[rev-vdW-DF2] reaction IrCp(CO)2* → IrCp(CO)* + CO* on Ir(111) precovered with 1.2 (Cp) per nm², 1.61 nm² cell: Ir-C separation at the saddle point for the dissociating bond = 3.52 Å, magnitude of the TS imaginary frequency with the slab atoms held fixed = 178 cm⁻¹, net Bader charge on the adsorbate in the activated complex = -0.50 e, ΔE_ZPE‡ for the forward reaction = -0.02 eV